Calculated properties

At the r2SCAN+U level, NaMgCrF6 (P-31c, no. 163) shows an enthalpy of formation of -3.3 eV per atom.

At the r2SCAN+rVV10 shifted to the HSE06 gap level, Rb2CdP2Se6 (P21/c) shows a threshold energy for direct absorption of 1 per micrometer of 3.11 eV, a calculated blueshift of the absorption onset from the bandgap of 0.27 eV, a threshold energy for direct absorption of 10 per micrometer of 3.49 eV, a direct optical absorption coefficient α at λ = 589 nm of 0.00 per μm and a photovoltaic efficiency limit of a 0.5 μm film from direct optical transitions of 3.5 %.